First-principles data

monoclinic ZrO₂, N–Cl defect pair (N_O–Cl_O), charge +3, spin 1/2, on the O site with 3 Zr at a mean 2.09 Å and the O site with 3 Zr at a mean 2.09 Å, about C1 symmetry, nucleus: Zr with 7 O at 2.03 to 2.28 Å, 3.1 Å from the atom with the most spin by PBEsol on HSE06 geometries (remark: the isotropic part is numerically unsure by about 3 MHz; the isotropic part lacks core polarization) => ⁹¹Zr Fermi contact term A_iso -21.9 MHz
the reaction Rh(C2H4)2(Cp)* → Rh(C2H4)2* + (Cp)* on Rh(100) by rev-vdW-DF2 (remark: the barrier may be too low, as DFT didn't follow the whole path) => breaking Rh-C bond distance at the TS 2.81 Å, rigid-slab imaginary frequency at the first-order saddle point, given as a positive number 18 cm^-1, q_ads(TS), net Bader charge -0.24 e, ZPE correction to E_a,fwd 0.00 eV
amorphous multicomponent oxide with In, Ga and Zn cations in a mole ratio of 3:2:1, O atom (bonded to 2 In and 2 Zn at 1.91 to 2.28 Å), undefected host, quenched structure no. 5 by LAK on r2SCAN geometries (remark: such values missed their lab check; a learned potential made the glass) => C_Q(¹⁷O) 2.80 MHz
monolayer HfOBr₂ in the NbOI₂ structure, geometry optimization started from a polar phase by LDA (remark: not checked against measurements; it has no polar well) => VBM energy with the top-side vacuum level set to zero -6.754 eV, conduction band minimum relative to the top vacuum level -4.768 eV
Y2O3 (Ia-3), bixbyite-type structure, in tension along [100], other stresses relaxed by PBEsol (remark: the same calculation in r2SCAN missed its lab check; the structure may change to another form before the highest stress; in r2SCAN an instability sets in before the peak) => ideal tensile strength (first maximum of the true stress) 38.8 GPa
insertion reaction RhH(CO)₄ + SiF₂ → Rh(SiHF₂)(CO)₄ in the gas phase by PW6B95-D3(BJ)//ωB97X-D3(BJ) (remark: the same calculation in ωB97M-V missed its lab check on activation energies) => H(TS) − H(separated reactants) at 298 K on the singlet (S = 0) surface 75.8 kJ mol⁻¹
InP (F4̄3m), substitutional Al on the In site at the P-core 90° Shockley partial, Burgers vector 1/6⟨112⟩, line along ⟨110⟩, glide plane (111), core structure: glide set, with the double-period reconstruction, one defect per 16.7 Å of line by HSE06 on r2SCAN geometries (remark: not checked against measurements) => stable q (core site, E_F − E_V = E_g/2) 0.00 e, equilibrium charge state q in the bulk for E_F = E_VBM + E_g/2 0.00 e
Cl loss from SiH₃Cl* to give SiH₃* and Cl* on the Si-terminated (112) facet of tetragonal-phase MoSi₂ already covered by 8.1 Cl adatoms per nm², A = 1.24 nm² by rev-vdW-DF2 (remark: the layer has a lower arrangement that the search missed; the surface itself rearranges; may include a further rebuilding of the surface) => breaking Si-Cl bond distance at the TS 2.54 Å, rigid-slab imaginary frequency at the first-order saddle point, given as a positive number 211 cm^-1, q_ads(TS), net Bader charge -0.19 e, ZPE correction to E_a,fwd -0.03 eV
amorphous In-Zn oxide (In:Zn = 5:1), In atom (bonded to 6 O; 3.83 Å from the defect) at interstitial H (charge -1; as H on metal; nearest metals In at 1.8 Å, In at 2.3 Å, In at 2.4 Å, In at 3.6 Å and In at 3.7 Å) by r2SCAN (remark: such values missed their lab check, which had only other elements; a learned potential made the glass; usually not the lowest form at this charge; includes a lasting rearrangement of the glass) => ¹¹⁵In NMR quadrupolar coupling parameter C_Q 121 MHz, asymmetry parameter of the nuclear quadrupole interaction 0.85
HfZrO₄ (P2₁), Ti replacing Hf (Ti_Hf), chemically ordered alloy by DD-RSH-CAM (remark: a charge may not be stable; the carriers may be the host's own; a further charge may be stable; this method missed its lab check) => lowest stable charge state q -4 e
aqueous-phase Si–O bond scission by HF + H₃O⁺ in the SiO₂ model cluster Si(OH)₃-OSi(OSiH₃)₃, associative reaction path, 1 M etchant as a preformed complex, 3 added explicit waters by ωB97M-V/C-PCM//B3LYP-D4 (remark: this method missed its lab check; in ωB97M-V/SMD it lies below a neighboring minimum, so is no barrier from that side) => G_rel of the 2nd TS (H transfer, 25 °C, reference: reactants at infinite separation) 33.6 kJ mol⁻¹
GaP (F4̄3m), In_Ga substitutional defect in the Ga core of a pure-edge Lomer dislocation, Burgers vector 1/2⟨110⟩, line along ⟨110⟩, glide plane (001), core structure: 5/7 ring, one defect per 15.4 Å of line by r2SCAN (remark: the crystal between the cell's cores is strongly sheared) => In nearest-neighbour distance at the dislocation core (q = 0) 2.57 Å, Löwdin charge on In at the dislocation core in charge state 0 0.32 e, distance from the dislocation core center to the most stable site, q = 0 3.9 Å, excess Voronoi cell volume in the defect-free core at its preferred segregation site (charge state 0) 11.0 %
zinc-blende SiGe, Co replacing Si (Co_Si), an ordered alloy, charge 0, spin 1/2, about C3v symmetry, nucleus: Co with 4 Ge at 2.35 to 2.40 Å, part of the defect and with the most spin by DD-PBE0 on HSE06 geometries (remark: not checked against measurements; may be spin-contaminated) => cobalt-59 electric quadrupole coupling constant eQV_zz/h -51.5 MHz
amorphous In-Ga-Zn oxide (In:Ga:Zn = 1:2:1), O atom (bonded to 2 In and 1 Ga; 3.11 Å from the defect) at interstitial H (charge -1; as a hydroxyl; nearest metals Ga at 2.3 Å, Ga at 2.3 Å, Zn at 2.8 Å, Zn at 3.0 Å and In at 3.0 Å) by LAK on r2SCAN geometries (remark: such values missed their lab check; a learned potential made the glass; metals trap two of the electrons, and in HSE06 such forms are almost never as stable as charge +1; includes a lasting rearrangement of the glass) => C_Q(¹⁷O) 3.60 MHz
monoclinic HfO₂ (P2₁/c), Cu–Lu defect pair (Cuᵢ–Lu_Hf), charge +1, spin 1/2, about C1 symmetry, nucleus: Hf with 7 O at 2.05 to 2.20 Å and 1 Cu at 2.55 Å, 2.55 Å from the atom with the most spin by DD-PBE0 on HSE06 geometries (remark: hardly checked against measurements for such a metal; the isotropic part lacks core polarization) => isotropic hyperfine coupling constant of ¹⁷⁷Hf -5.47 MHz, dipolar ¹⁷⁷Hf hyperfine coupling constant T (A∥ = a_iso + 2T) -0.30 MHz
AlI adsorbed on Al/Cu-terminated θ-CuAl2(101) by optB88-vdW//rev-vdW-DF2 (remark: the same calculation in rev-vdW-DF2 missed its lab check on binding energies) => adsorption Gibbs free energy ΔG_ads(T, p) at T = 200 °C and p = 10 Pa, harmonic approximation -0.69 eV, adsorption Gibbs free energy ΔG_ads(T, p) at T = 300 °C and p = 10 Pa, harmonic approximation -0.45 eV, adsorption Gibbs free energy ΔG_ads(T, p) at T = 400 °C and p = 10 Pa, harmonic approximation -0.21 eV
anatase (TiO₂), Cr replacing Ti (Cr_Ti), charge 0, spin 1, about C2v symmetry, nucleus: O with 1 Cr at 1.77 Å and 2 Ti at 2.04 Å, 1.77 Å from the atom with the most spin by HSE06 => isotropic hyperfine interaction with the oxygen-17 nucleus 6.53 MHz, anisotropic ¹⁷O hyperfine coupling constant b (A∥ = a + 2b) 7.41 MHz, ¹⁷O NQCC 1.33 MHz, nuclear quadrupole coupling asymmetry η 0.17, net unpaired spin inside the atomic Voronoi polyhedron -0.096 electrons, l = 0 projected spin population in the atom's PAW sphere -0.003 electrons
2H-WSe₂, P–N defect pair (P_Se–N_Se), 2H polytype, at the measured lattice, charge 0, C1 symmetry, local vibrational mode: the highest of 7 by r2SCAN => mode kinetic energy fraction on the defect N 0.97, angle of the mode eigenvector to the crystallographic c axis at the defect's nitrogen atom 82 °
orthorhombic Hf0.5Zr0.5O2 between W(001) electrodes with 6.0 more O per nm², O atom (bonded to 1 Hf at 2.05 Å and 2 W at 2.07 to 2.14 Å; 0.1 Å from the defect's centre; 1.4 Å outside the electrode's outer plane that the polarization points away from) at an O vacancy (1.4 Å outside the electrode's outer plane that the polarization points away from) in a stack by LAK ΔSCF on r2SCAN geometries (remark: atoms' shifts narrowly missed their lab check; one small model of the interface; the stack has a lower, rebuilt form; atoms move off their sites; the defect has rebonded away from its first site; the oxide's binding energies are probably too high) => O 1s core-electron binding energy (CEBE) from the Fermi level, with one-line calibration to experiment 530.47 eV
reaction Sc(MeCp)3(g) + 3 SiH2I2(g) → ScSi(s) + 3 cyclo[C(CH2)CHCHCHCH](g) + 2 SiHI3(g) + 7/2 H2(g) by ωB97M(2) with measured sublimation enthalpies and rev-vdW-DF2's formation energy of the solid (remark: the same calculation in ωB97M-V missed its lab check) => ΔH_298K for the reaction 5.43 eV
a-InZnO (In:Zn = 1:2), O atom (of a hydroxyl; neighbours Zn at 2.01 Å (which has 4 O), Zn at 2.11 Å (4 O), In at 2.21 Å (6 O); H at 0.975 Å; 0.98 Å from the defect) at interstitial H (charge -1; as a hydroxyl; nearest metals In at 2.4 Å, Zn at 2.5 Å, Zn at 2.5 Å, In at 2.6 Å and Zn at 3.4 Å) by LAK on r2SCAN geometries (remark: such values missed their lab check; a learned potential made the glass; it may ionize in a larger cell; metals trap two of the electrons, and in HSE06 such forms are almost never as stable as charge +1) => C_Q(¹⁷O) -6.04 MHz, asymmetry parameter of the nuclear quadrupole interaction 0.19
cubic SrTiO3 (Pm-3m), Au on Ti's site by HSE06 (remark: spin-orbit coupling matters here, and is left out; less sure for a partly filled d or f shell; the host's gap is unsure) => (+/-) charge transition level above the VBM 1.81 eV, (+/-) charge transition level below the CBM 1.52 eV, (-/3-) charge transition level above the VBM 2.37 eV, (-/3-) charge transition level below the CBM 0.96 eV
the reactant complex of the gas-phase protolysis HfI4 + PH3 → Hf(PH2)I3 + HI, singlet by ωB97X-D3(BJ) => hydrogen–iodine distance for the bond that the reaction forms 3.67 Å, H-I Mayer bond order (bond formed by the reaction) 0.00
a-GaZnO (Ga:Zn = 5:1), O atom (bonded to 3 Ga; 3.02 Å from the defect) at interstitial H (charge -1; as a hydroxyl; nearest metals Ga at 2.4 Å, Ga at 2.5 Å, Ga at 2.6 Å, Ga at 3.1 Å and Ga at 3.2 Å) by LAK on r2SCAN geometries (remark: such values missed their lab check; a learned potential made the glass; metals trap two of the electrons; includes a lasting rearrangement of the glass) => C_Q(¹⁷O) 5.44 MHz
alpha-quartz SiO2 (P3221), Hf on Si's site next to S on O's site, charge +3, spin 1/2, about C1 symmetry, nucleus: O with 2 Si at 1.59 to 1.64 Å, 3.01 Å from the atom with the most spin by HSE06 => p-orbital spin population in the atom's PAW sphere 0.007 electrons
rhombohedral LaAlO₃, vacancy–Hf defect pair (Vac_Al–Hf_Al), charge -2, atom: Hf with 6 O at 1.96 to 2.03 Å, part of the defect by r2SCAN ΔSCF (remark: such values missed their lab check, which had only other elements; the frozen core may make Hf's shifts 10 to 20% too large) => Hf 4f binding energy minus that of hafnium substituting for aluminum in charge state +1 -0.53 eV, initial-state Hf 4f binding-energy shift with respect to the Hf_Al defect with charge +1 -0.51 eV, final-state screening term in ΔE_B(Hf 4f) relative to Hf_Al(q = +1) -0.02 eV
amorphous In-Ga oxide (In:Ga = 2:1), O atom (bonded to 3 In and 1 Ga; 2.74 Å from the defect) at an O vacancy holding one H (charge +1; as H on metal; the missing O was bonded to 4 In; nearest metals In at 2.0 Å, In at 2.2 Å, In at 2.3 Å, In at 2.6 Å and In at 3.6 Å) by r2SCAN (remark: not checked against measurements; a learned potential made the glass; without the cell's charged background, about 0.2 eV higher per unit of positive charge; with the core hole its sign may differ) => initial-state O 1s core-level binding energy shift relative to the O average in the defect-free film 0.00 eV, initial-state O 1s core-level binding energy shift relative to the same atom in the defect-free structure 0.19 eV
transition state of the gas-phase abstraction Ru(Me-amd)2(CO)2 + OH → Ru(CH3NC(CH2)NCH3)(Me-amd)(CO)2 + H2O, doublet path; Me-amd: N,N'-dimethylacetamidinate by ωB97X-D3(BJ) => bond-breaking C···H distance 1.21 Å, order of the breaking carbon-hydrogen bond from Mayer analysis 0.69, length of the forming O–H bond 1.33 Å, MBO of the forming O–H bond 0.36
TiN (Fm3̄m), Y replacing Ti (Y_Ti), chemical-potential range limited by precipitation of the pure elements or by vacancies forming spontaneously, without other compounds as competing phases by r2SCAN (remark: not checked against measurements) => defect formation energy of dissolved Y, Ti-rich chemical potentials, bulk Y reference 0.68 eV, defect formation energy of dissolved Y, N-rich chemical potentials, bulk Y reference -1.54 eV
O diffusing outward at the Ru(101̄1) surface, least strongly bound atom of the O adlayer (15.1 nm⁻², 10 per cell), from its lowest-energy site within 2.15 Å below the surface to its lowest-energy adsorption site, other adatoms remaining on the surface by r2SCAN+rVV10 on rescaled rev-vdW-DF2 geometries (remark: not checked against measurements; a lower route may have been missed; the highest saddle may be that of a move along the surface) => overall classical barrier height (ZPE excluded) 1.35 eV
Al(111) with no preadsorbed species, gain peak (mostly the antisymmetric deformation of CH3 bonded to N; the lower in wavenumber of 2 such) in the infrared difference spectrum (after less before, reacting groups only, field normal to the surface, 20 cm-1 line width) of the step SiMe3(NMe2) → SiMe3* + NMe2*, simulation cell of 1.1 nm² by r2SCAN+rVV10 (remark: not checked against measurements; the product may have lower forms) => IR band strength gained per cell, quoted for a single line with the same peak height 2.6 km/mol
zinc-blende GaAs (F-43m), S on As's site next to Si on Ga's site, charge 0, C3v symmetry, local vibrational mode: the highest of 3, shared by the defect's S and Si, 2-fold degenerate by r2SCAN => ω_harm 330 cm^-1, harmonic vibrational frequency (64-site supercell, single k-point) 343 cm^-1, vibrational frequency in the harmonic approximation with the defect's sulfur-32 replaced by sulfur-34 326 cm^-1, ω_harm (defect ²⁸Si → ³⁰Si) 329 cm^-1